Calculated properties

1. BiSbTe3 in R3m: r2SCAN+rVV10 magnitude of the Sb quadrupole coupling constant 4.28 MHz, highest zero-field quadrupole resonance frequency of the Sb nuclei 1.28 MHz
2. Al3CrHf2 in P63/mmc: DFT-r2SCAN magnitude of the Cr quadrupole coupling constant 9.88 MHz, highest zero-field quadrupole resonance frequency of the Cr nuclei 4.94 MHz, zz component of the Al electric-field-gradient tensor in its principal axis system -1.54 ×10²¹ V/m², asymmetry parameter of the electric field gradient at Al 0.32, magnitude of the Al quadrupole coupling constant 5.46 MHz, highest zero-field quadrupole resonance frequency of the Al nuclei 1.61 MHz
3. C7H10ClN in Pca21: r2SCAN+rVV10 magnitude of the Cl quadrupole coupling constant 8.22 MHz, highest zero-field quadrupole resonance frequency of the Cl nuclei 4.14 MHz
4. Fe3ZnCs2F12 in C2/m: r2SCAN+U magnitude of the Zn quadrupole coupling constant 7.60 MHz, highest zero-field quadrupole resonance frequency of the Zn nuclei 2.22 MHz
5. GaTiSc in P4/nmm: DFT-r2SCAN magnitude of the Ti quadrupole coupling constant 12.0 MHz, highest zero-field quadrupole resonance frequency of the Ti nuclei 2.56 MHz, zz component of the Ga electric-field-gradient tensor in its principal axis system -3.02 ×10²¹ V/m², asymmetry parameter of the electric field gradient at Ga 0.00, magnitude of the Ga quadrupole coupling constant 12.5 MHz, highest zero-field quadrupole resonance frequency of the Ga nuclei 6.25 MHz
6. Al2Pt9Mg in P4/mmm: DFT-r2SCAN magnitude of the Al quadrupole coupling constant 0.379 MHz, highest zero-field quadrupole resonance frequency of the Al nuclei 0.114 MHz
7. YScCo2Ge2 in P-3m1: DFT-r2SCAN magnitude of the Ge quadrupole coupling constant 25.4 MHz, highest zero-field quadrupole resonance frequency of the Ge nuclei 4.23 MHz
8. Al3GaZn4Ca2 in P-4m2: DFT-r2SCAN magnitude of the Ga quadrupole coupling constant 10.8 MHz, highest zero-field quadrupole resonance frequency of the Ga nuclei 5.42 MHz
9. SrPdGeN in P4/nmm: DFT-r2SCAN magnitude of the Ge quadrupole coupling constant 70.0 MHz, highest zero-field quadrupole resonance frequency of the Ge nuclei 11.7 MHz, zz component of the N electric-field-gradient tensor in its principal axis system 1.17 ×10²¹ V/m², asymmetry parameter of the electric field gradient at N 0.00, magnitude of the N quadrupole coupling constant 0.577 MHz, highest zero-field quadrupole resonance frequency of the N nuclei 0.433 MHz
10. Mn2LiP3O10 in P21/m: r2SCAN+U magnitude of the Mn quadrupole coupling constant 18.4 MHz, highest zero-field quadrupole resonance frequency of the Mn nuclei 5.15 MHz
11. C28H22Cl2CuN6O2S2 in P-1: r2SCAN+rVV10 magnitude of the O quadrupole coupling constant 5.20 MHz, highest zero-field quadrupole resonance frequency of the O nuclei 1.39 MHz, zz component of the S electric-field-gradient tensor in its principal axis system 29.4 ×10²¹ V/m², asymmetry parameter of the electric field gradient at S 0.74, magnitude of the S quadrupole coupling constant 49.3 MHz, highest zero-field quadrupole resonance frequency of the S nuclei 26.8 MHz
12. Zn5Cu4La2 in Fmmm: DFT-r2SCAN magnitude of the Cu quadrupole coupling constant 15.2 MHz, highest zero-field quadrupole resonance frequency of the Cu nuclei 8.10 MHz
13. TaLaON2 in Fmmm: DFT-r2SCAN magnitude of the Ta quadrupole coupling constant 2263 MHz, highest zero-field quadrupole resonance frequency of the Ta nuclei 485 MHz, zz component of the O electric-field-gradient tensor in its principal axis system 1.69 ×10²¹ V/m², asymmetry parameter of the electric field gradient at O 0.79, magnitude of the O quadrupole coupling constant 1.04 MHz, highest zero-field quadrupole resonance frequency of the O nuclei 0.286 MHz
14. Ga2TaZr2 in P4/mbm: DFT-r2SCAN magnitude of the Ta quadrupole coupling constant 1242 MHz, highest zero-field quadrupole resonance frequency of the Ta nuclei 266 MHz, zz component of the Ga electric-field-gradient tensor in its principal axis system -3.41 ×10²¹ V/m², asymmetry parameter of the electric field gradient at Ga 0.34, magnitude of the Ga quadrupole coupling constant 14.1 MHz, highest zero-field quadrupole resonance frequency of the Ga nuclei 7.18 MHz
15. AuNaRb2F6 in I4/m: DFT-r2SCAN magnitude of the Na quadrupole coupling constant 4.68 MHz, highest zero-field quadrupole resonance frequency of the Na nuclei 2.34 MHz
16. Pd8BAs2 in C2/m: DFT-r2SCAN magnitude of the As quadrupole coupling constant 39.4 MHz, highest zero-field quadrupole resonance frequency of the As nuclei 20.1 MHz
17. Zn3Au2CuSc3 in P-62m: DFT-r2SCAN magnitude of the Cu quadrupole coupling constant 3.87 MHz, highest zero-field quadrupole resonance frequency of the Cu nuclei 1.93 MHz, zz component of the Zn electric-field-gradient tensor in its principal axis system -0.93 ×10²¹ V/m², asymmetry parameter of the electric field gradient at Zn 0.88, magnitude of the Zn quadrupole coupling constant 2.75 MHz, highest zero-field quadrupole resonance frequency of the Zn nuclei 0.740 MHz
18. CaBiO5N in Imm2: r2SCAN+rVV10 magnitude of the Bi quadrupole coupling constant 200 MHz, highest zero-field quadrupole resonance frequency of the Bi nuclei 32.4 MHz, zz component of the N electric-field-gradient tensor in its principal axis system -0.28 ×10²¹ V/m², asymmetry parameter of the electric field gradient at N 0.13, magnitude of the N quadrupole coupling constant 0.136 MHz, highest zero-field quadrupole resonance frequency of the N nuclei 0.107 MHz
19. C10H10Cl2N2O4 in P21/c: r2SCAN+rVV10 magnitude of the Cl quadrupole coupling constant 68.8 MHz, highest zero-field quadrupole resonance frequency of the Cl nuclei 34.4 MHz
20. AlNdH6 in R-3m: DFT-r2SCAN magnitude of the H quadrupole coupling constant 0.049 MHz, highest zero-field quadrupole resonance frequency of the H nuclei 0.045 MHz
21. YGdRb2S4 in P-3m1: r2SCAN+rVV10 magnitude of the Gd quadrupole coupling constant 135 MHz, highest zero-field quadrupole resonance frequency of the Gd nuclei 67.4 MHz, zz component of the Y electric-field-gradient tensor in its principal axis system 2.37 ×10²¹ V/m², asymmetry parameter of the electric field gradient at Y 0.00
22. InLaNa2I6 in R3: r2SCAN+rVV10 magnitude of the In quadrupole coupling constant 23.6 MHz, highest zero-field quadrupole resonance frequency of the In nuclei 3.94 MHz
23. OsRuRbO6 in Imma: DFT-r2SCAN magnitude of the Ru quadrupole coupling constant 51.1 MHz, highest zero-field quadrupole resonance frequency of the Ru nuclei 15.2 MHz
24. Mn2Pd6B in P4/mmm: DFT-r2SCAN magnitude of the B quadrupole coupling constant 0.302 MHz, highest zero-field quadrupole resonance frequency of the B nuclei 0.151 MHz
25. Sr2Cr2F10·H2O in Cmce: r2SCAN+U magnitude of the H quadrupole coupling constant 0.223 MHz, highest zero-field quadrupole resonance frequency of the H nuclei 0.175 MHz
26. C6H5BrN2O in P21/c: r2SCAN+rVV10 magnitude of the Br quadrupole coupling constant 531 MHz, highest zero-field quadrupole resonance frequency of the Br nuclei 266 MHz
27. NbTa2TiB4 in Pmm2: DFT-r2SCAN magnitude of the Nb quadrupole coupling constant 23.2 MHz, highest zero-field quadrupole resonance frequency of the Nb nuclei 3.54 MHz
28. NiMgSr in Immm: DFT-r2SCAN magnitude of the Mg quadrupole coupling constant 3.82 MHz, highest zero-field quadrupole resonance frequency of the Mg nuclei 1.02 MHz, zz component of the Ni electric-field-gradient tensor in its principal axis system -2.31 ×10²¹ V/m², asymmetry parameter of the electric field gradient at Ni 0.65, magnitude of the Ni quadrupole coupling constant 9.05 MHz, highest zero-field quadrupole resonance frequency of the Ni nuclei 4.83 MHz
29. TiNiSi-type CoMnSi: DFT-r2SCAN magnitude of the Co quadrupole coupling constant 23.2 MHz, highest zero-field quadrupole resonance frequency of the Co nuclei 4.94 MHz, zz component of the Si electric-field-gradient tensor in its principal axis system 2.42 ×10²¹ V/m², asymmetry parameter of the electric field gradient at Si 0.19
30. MnAsTe4 in P2/m: r2SCAN+rVV10 magnitude of the As quadrupole coupling constant 23.5 MHz, highest zero-field quadrupole resonance frequency of the As nuclei 13.3 MHz
31. TaPdNiTe3 in P21/m: r2SCAN+rVV10 magnitude of the Pd quadrupole coupling constant 83.4 MHz, highest zero-field quadrupole resonance frequency of the Pd nuclei 24.3 MHz, zz component of the Ta electric-field-gradient tensor in its principal axis system -10.1 ×10²¹ V/m², asymmetry parameter of the electric field gradient at Ta 0.37, magnitude of the Ta quadrupole coupling constant 771 MHz, highest zero-field quadrupole resonance frequency of the Ta nuclei 163 MHz
32. CaIrIn3Ga in Pmma: DFT-r2SCAN magnitude of the Ga quadrupole coupling constant 28.6 MHz, highest zero-field quadrupole resonance frequency of the Ga nuclei 14.9 MHz